Calculated properties

We ran r2SCAN+U shifted to the HSE06 gap on ZnCoPdO4 [Imma, orthorhombic] and found that its calculated energy difference ΔE (absorption onset minus band gap) is 0.14 eV, its direct absorption onset at α = 10 μm⁻¹ is 1.82 eV, its α_direct at λ = 589 nm is 11 per μm and its limiting efficiency of a 0.5-micrometre-thick solar cell based on the direct absorption spectrum is 29.5 %.
When CaZrV2O7 [C2, monoclinic] is calculated with r2SCAN+U shifted to the HSE06 gap, the n(0) is 2.17, the high-frequency dielectric constant is 4.70, the real refractive index (589 nm) is 2.45, the long-wavelength refractive-index anisotropy is 0.483, the double refraction for 589 nm light is 1.001 and the direct absorption onset at α = 1 μm⁻¹ is 2.51 eV.
We ran r2SCAN on Cu4Zn2Ge [Cmmm, orthorhombic] and found that its worst-axis resistivity scaling figure of merit ρ0 × λ is 10.2 ×10⁻¹⁶ Ω m².
When Fr2H2Po [C2/c, monoclinic] is calculated with r2SCAN with spin–orbit coupling, the electronic band gap at the r2SCAN+SOC level is 2.07 eV.